Formula, Space group, Case, Method, Remark, Result
hexagonal indium monosulfide (InS), #194, at 8 GPa, HSE06+D3, -, volume change -16.17 %
rhombohedral La2FeCoO6, #148, under uniaxial strain of -1.5% in the [0001] direction, r²SCAN, -, net magnetization 0.5 μ_B/atom
cubic Ba2CrNbO6, #225, under uniaxial strain of +0.8% in the [111] direction, PET-OMat-S (machine-learned potential), not the ground state, strain-induced change in total energy 0.653 meV per atom; uniaxial stress (tension positive) 1.905 GPa
rhombohedral InGaAl3P5, #160, ε_biax = +3.6% in the (0001) plane, r²SCAN, -, effective mass of electrons 0.17 m_0